[LC-ωPBE] Li2SiSeS2 (space group Cc): G_Hill = 18.61 GPa, Hill-averaged Young's modulus = 48.04 GPa, ω_max(Γ) of the simulation cell = 619.8 cm⁻¹, mixing energy relative to Li2SiSe3 and Li2SiS3 in the Cc structure = -9.329 meV per atom, VRH Poisson's ratio = 0.291, polycrystalline longitudinal elastic wave velocity v_l = 4.984 km/s
[HSE] NiAs-type SnCu (remark: doubtful: the k-mesh, or the interpolation on it, may be too coarse): DOS near E_F (about ±0.2 eV) = 0.266 states/eV per atom, average Fermi velocity = 13.38 10⁵ m/s
[optB88-vdW] MgInAlS4 (space group I-4): CBM effective mass = 0.29 m_e
[r²SCAN] BiSb3O8 (space group C2), +3% equibiaxial strain in (001), other strain components zero: average distance from each atom to its closest neighbor = 2.019 angstrom, minimum first-shell distance around O = 1.984 angstrom